Computed values

| Crystal | Symmetry | Theory | Result |
|---|---|---|---|
| Br<sub>8</sub>Sn<sub>3</sub>V | R-3m | r2SCAN+U+rVV10 | basal-plane hole effective mass 2.0 m_0; c-axis hole mass m<sub>h</sub>,c 3.8 m_0 |
| C26H24Br2CoN4O8 | P-1 | r2SCAN+rVV10 | effective mass of holes at an angle of 13° to [101] 48 m_0 |
| RbBaCl3 | R3c | r2SCAN+rVV10 | basal-plane hole effective mass 22 m_0; c-axis hole mass m<sub>h</sub>,c 16 m_0 |
| BCsLi<sub>2</sub>S<sub>3</sub> | Pnma | r2SCAN meta-GGA | hole mass along the b-axis 1.3 m_0; c-axis hole mass m<sub>h</sub>,c 3.9 m_0; hole effective mass along a 7.7 m_0 |
| Ag<sub>2</sub>Br<sub>8</sub>Th | C2/m | r2SCAN+rVV10 | m* of holes at 7° from the normal to (100) 0.76 m_0; hole mass 7° off the c-axis 2.4 m_0; hole mass along the b-axis 6.3 m_0 |
| B3N3Cl6 | R3 | r2SCAN+rVV10 | basal-plane hole effective mass 2.2 m_0; c-axis hole mass m<sub>h</sub>,c 3.6 m_0 |
| TlInThCl6 | P-31c | r2SCAN+rVV10 | basal-plane hole effective mass 6.3 m_0; c-axis hole mass m<sub>h</sub>,c 19 m_0 |
| B<sub>2</sub>BaBe<sub>2</sub>F<sub>2</sub>O<sub>6</sub>Zn | P-3 | r2SCAN meta-GGA | basal-plane hole effective mass 1.9 m_0 |
| Rb<sub>2</sub>SSe<sub>3</sub>Y<sub>2</sub> | P3m1 | r2SCAN+rVV10 | basal-plane hole effective mass 0.58 m_0 |
| CsRb2InP2 | Ibam | r2SCAN+rVV10 | hole effective mass along a 2.0 m_0; c-axis hole mass m<sub>h</sub>,c 2.4 m_0; hole mass along the b-axis 4.9 m_0 |
| BBrMg<sub>2</sub>N<sub>2</sub> | C2/c | r2SCAN meta-GGA | effective mass of holes at an angle of 19° to [101] 1.4 m_0; m<sub>h</sub>* along [10−1] 1.6 m_0; hole mass along the b-axis 7.4 m_0 |
| Y2NICl2 | C2/m | r2SCAN+rVV10 | hole mass along the b-axis 1.1 m_0 |
| C<sub>20</sub>H<sub>14</sub>F<sub>4</sub>O<sub>4</sub> | P-1 | r2SCAN+rVV10 | hole eff. mass (14° from a) 2.6 m_0; m<sub>h</sub>* (17° from b) 5.0 m_0 |
| CoNpF6 | C2/m | r2SCAN+U | effective mass of holes normal to the (100) plane 28 m_0 |
| CrTiTaO6 | P-31c | r2SCAN+U | basal-plane hole effective mass 6.3 m_0; c-axis hole mass m<sub>h</sub>,c 2.1 m_0 |
| IrO<sub>9</sub>Se<sub>3</sub> | Cc | r2SCAN+rVV10 | hole effective mass at 2° from the normal to the ab plane 2.8 m_0; hole mass along the b-axis 6.3 m_0; hole eff. mass (2° from a) 12 m_0 |